DFT results

Ge3N4 (space group P31c) (-2.25% uniaxial strain along [1-100], other dimensions held) was studied in DFT-PBEsol, where its electron effective mass equals 0.27 m_0.

Within PBE+D3(BJ), Sn<sub>3</sub>S<sub>5</sub>Se (space group P3m1) (-1.5% uniaxial strain along [0001]) is found to have an electron effective mass of 0.35 m_0.

Li4BaN2 (space group I41/amd) (-0.5% biaxial strain in the (110) plane) was studied in PBE+D3(BJ), where its electron effective mass equals 0.30 m_0.

Within GLLB-SC, WMo<sub>3</sub>S<sub>8</sub> (space group Pmm2) (remark: doubtful) is found to have an electron effective mass of 0.72 m_0.

Within DFT-PBE, a free-standing 2D crystal of MoWS<sub>4</sub> (-2% uniaxial strain in its plane, at right angles to a shortest lattice vector) is found to have an electron effective mass of 0.42 m_0.

Within DFT-PBE, Pb2ZrTiO6 (space group Amm2) (+0.75% biaxial strain in the (001) plane) (remark: doubtful) is found to have an electron effective mass of 0.30 m_0.

Within GFN1-xTB (tight binding), GeTi<sub>3</sub>O<sub>8</sub> (space group Pmmm) is found to have an electron effective mass of 1.82 m_0.

Mo<sub>2</sub>SSe<sub>3</sub> (space group P-3m1) was studied in DFT (LDA), where its electron effective mass equals 0.63 m_0.

Within DFT-PBE, SiGe<sub>5</sub>N<sub>8</sub> (space group Pm) is found to have an electron effective mass of 0.28 m_0.

Within revTPSS, ScB5N6 (space group P-62m) (on the lattice of AlB5N6) is found to have an electron effective mass of 0.68 m_0.

Sn<sub>3</sub>GeSe<sub>4</sub> (space group Pm) (+1% biaxial strain in the (001) plane, other dimensions held) was studied in optB88-vdW, where its electron effective mass equals 0.25 m_0.

Within DFT-PBE, AlSc<sub>2</sub>N<sub>3</sub> (space group P-3m1) (-1.2% uniaxial strain along [0001]) is found to have an electron effective mass of 0.31 m_0.

Within PBE+D3(BJ), calcium bromide chloride (CaBrCl) (space group P2/m) is found to have an electron effective mass of 0.80 m_0.

Al<sub>3</sub>Sc<sub>5</sub>N<sub>8</sub> (space group Pm) was studied in LDA (VWN) (remark: doubtful), where its electron effective mass equals 0.30 m_0.

M'-lutetium tantalate (+1.5% uniaxial strain along [010], other dimensions held) was studied in AM05, where its electron effective mass equals 1.97 m_0.

GeSn2N4 (space group Pm) was studied in DFT-PBEsol, where its electron effective mass equals 0.14 m_0.

Within DFT-r2SCAN, Zn<sub>3</sub>Mg<sub>4</sub>O<sub>7</sub> (space group R-3m) is found to have an electron effective mass of 0.37 m_0.

Within GLLB-SC, TiSiC<sub>2</sub> (space group P6<sub>3</sub>mc) is found to have an electron effective mass of 0.47 m_0.

Sn2SbVO6 (space group Amm2) (on the lattice of Sn2SbNbO6) was studied in LDA+U, where its electron effective mass equals 0.48 m_0.

Within DFT-PBEsol, AlIn<sub>2</sub>YN<sub>4</sub> (space group I4/mmm) (remark: doubtful: the gap is so narrow that the bands may be inverted) is found to have an electron effective mass of 0.10 m_0.

TaPb<sub>2</sub>ScO<sub>6</sub> (space group Pmm2) was studied in DFT-r2SCAN, where its electron effective mass equals 0.35 m_0.

Within mBJ, Al<sub>2</sub>PAs (space group P3m1) (+3.6% shear strain between [1-100] and [0001]) (remark: doubtful) is found to have an electron effective mass of 0.35 m_0.

Mo<sub>2</sub>W<sub>2</sub>Te<sub>5</sub>SSe<sub>2</sub> (space group Cm) (+2.4% biaxial strain in the (100) plane, other dimensions held) was studied in rVV10, where its electron effective mass equals 0.83 m_0.

calcite-type scandium borate (+2.4% shear strain between [0001] and [1-100]) was studied in SCAN (remark: doubtful), where its electron effective mass equals 1.40 m_0.